DFT results

InGaNAs (I212121), Al substituting for In, 1 in 8
functional: r2SCAN
unit cell dimension a: 5.297 Å
length of lattice vector b: 5.321 Å
cell length c: 10.42 Å
mean dopant–neighbour distance over the 4 closest atoms: 2.210 Å
relative change in volume per atom: -1.844 %

Zr2CN (R-3m, no. 166), (11-20) slab, film thickness 9.8 Å
functional: optB88-vdW
WF: 3.41 eV

CoAl (P63/mmc), In substituting for Al, 25% In
functional: PBE
DOS near E_F (about ±0.4 eV): 0.844 states/eV per atom
spin polarization near E_F: -35.86 %
total spin moment per cell: 2.644 μB
largest local magnetic moment (spin contribution): 0.776 μB

YCu, slab model of the (110) surface, about 7 Å thick, with scandium in place of the outermost yttrium
functional: rSCAN
WF: 3.59 eV

SnBiSbTe4 (R3m), sheet, 2 layers
functional: rVV10
cleavage energy E_cl: 0.43 J m-2

TiNbAlC (P-3m1, no. 164), (10-10) slab, film thickness 13.3 Å
functional: PBE
WF: 3.73 eV

rutile WO2, (1 0 0) slab, film thickness 12.5 Å
functional: PBE
mean nearest-neighbour distance: 1.946 Å
vertical distance between the film's topmost and bottommost nuclei: 12.57 Å
minimum interatomic distance: 1.875 Å

Pb5Se3Te2 (C2/m, no. 12), (1 0 0) slab, film thickness 12.7 Å
functional: PBEsol
ionization potential: 4.82 eV

Ni2P (P-62m, no. 189), (10-10) slab, film thickness 15.1 Å
functional: r2SCAN
WF: 5.02 eV

KLaTi2O6 (I-42m, no. 121), (1 0 0) slab, film thickness 11.1 Å
functional: PBE
calculated band gap: 2.38 eV

Cu2WP2Cl2, free-standing 2D crystal
functional: PBEsol
remark: doubtful
CBM depth below vacuum: 3.64 eV

GaAl2NAs2 (Imm2, no. 44), (1 0 0) slab, film thickness 3.8 Å
functional: r²SCAN+D3(BJ)
CBM depth below vacuum: 3.36 eV